{"formula": "monoclinic Y₂K₅Si₄O₁₃F", "sg": "#11", "xc": "r2SCAN with HSE06 band edges", "remark": "only lower bounds", "n type limit below conduction band [eV]": 1.72}
{"formula": "monoclinic C₁₁H₁₀O₃", "sg": "#4", "xc": "r2SCAN+rVV10 with HSE06 band edges", "n type limit below conduction band [eV]": 0.61}
{"formula": "monoclinic Al₇BN₈", "sg": "#8", "xc": "r2SCAN with HSE06 band edges", "n type limit below conduction band [eV]": 0.97}
{"formula": "monoclinic KC₃O₄N₃", "sg": "#12", "xc": "r2SCAN with HSE06 band edges", "n type limit below conduction band [eV]": 2.55}
{"formula": "tetragonal Cr₂BiAgO₈", "sg": "#82", "xc": "r2SCAN with HSE06 band edges", "remark": "By its imaginary polar vibration the perfect crystal would distort at 0 K, and these numbers are for the undistorted form", "n type limit below conduction band [eV]": 0.69}
{"formula": "triclinic C₉H₈O₄S", "sg": "#2", "xc": "r2SCAN+rVV10 with HSE06 band edges", "n type limit below conduction band [eV]": 0.74}
{"formula": "monoclinic ordered In₀.₅Ga₁.₅O₃", "sg": "#8", "xc": "r2SCAN with HSE06 band edges", "remark": "The perfect crystal gains by a distortion that a defect or a carrier set off in another calculation, so it is probably unstable at 0 K, and these numbers are for the undistorted form", "n type limit below conduction band [eV]": -0.66}
{"formula": "tetragonal Ga₂BiS₄", "sg": "#126", "xc": "r2SCAN with HSE06 band edges", "n type limit below conduction band [eV]": 0.83}
{"formula": "rhombohedral K₂CdSe₂O₆", "sg": "#166", "xc": "r2SCAN with HSE06 band edges", "n type limit below conduction band [eV]": 2.15}
{"formula": "triclinic CdCON₂H₄Cl₂", "sg": "#2", "xc": "r2SCAN+rVV10 with HSE06 band edges", "remark": "only lower bounds", "n type limit below conduction band [eV]": 1.35}
{"formula": "tetragonal TiSr₂O₃F₂", "sg": "#129", "xc": "r2SCAN with HSE06 band edges", "remark": "only lower bounds", "n type limit below conduction band [eV]": -0.03}
{"formula": "monoclinic BaMoO₆Se", "sg": "#14", "xc": "r2SCAN with HSE06 band edges", "n type limit below conduction band [eV]": 1.30}